Simulation summary

Crystal; Space group; Case; Method; Remark; Result; observed
trigonal Ag2Al7; P-31m, #162; (11-20) slab, 7.6 Å slab; r2SCAN; -; density of states within about 0.2 eV of the Fermi energy 0.365 states/eV per atom; -
hexagonal SiCo3Ge2; P6/mmm, #191; -; PBEsol; doubtful; density of states within about 0.4 eV of the Fermi energy 0.617 states/eV per atom; -
orthorhombic Hf2Ti2Al3; Cmmm, #65; neutral antisite Al on the Hf sublattice, 28-atom supercell, referenced to the pure elements; HSE06; doubtful: it includes the strain energy of another functional's geometry; defect formation energy 0.83 eV; -
orthorhombic Au3Cu; Pmmm, #47; -; MS-PBEl; -; calculated electronic band gap 0.00 eV; Au3Cu (ordered L1_2, Pm-3m): band gap = 0 eV (metallic, no gap)
orthorhombic Ba2PN3; Cmcm, #63; -; r2SCAN; -; calculated electronic band gap 1.86 eV; -
orthorhombic Pt3Ni; Pmmm, #47; (110) slab, 4.4 Å slab; PBEsol+SOC; -; "density of states within about 0.2 eV of the Fermi energy 1.877 states/eV per atom; highest spin magnetic moment among all atomic sites 0.716 μ_B; largest magnitude of the atomic orbital moment μ_L 0.091 μ_B"; -
TiNiSi; P-62m; -; r2SCAN; -; density of states within about 0.2 eV of the Fermi energy 0.581 states/eV per atom; -
AlB2-type MgB2; P6/mmm; -; LDA; -; density of states within about 0.4 eV of the Fermi energy 0.226 states/eV per atom; -
tetragonal Sr2AgCu3As4; P-4m2, #115; neutral missing As atom (site 2 of 3), 30-atom supercell, referenced to the pure elements; PBEsol; -; defect formation energy 0.83 eV; -
chalcopyrite AgAlS2; -; In atom occupying an Ag lattice site, site fraction 1/8; HSE06; -; substitution energy E_sub 1.29 eV; -
Ag2H2F5; Immm; (100) surface, 7.1 Å film; OFR2; -; conduction band minimum below the vacuum level 6.42 eV; -
hexagonal U3PdPt2In3; P-6, #174; -; PBEsol; -; "density of states within about 0.4 eV of the Fermi energy 2.193 states/eV per atom; spin polarization near the Fermi level 73.60 %; highest spin magnetic moment among all atomic sites 1.960 μ_B; mixing enthalpy with respect to P-62m UPdIn and P-62m UPtIn 11.80 meV per atom"; -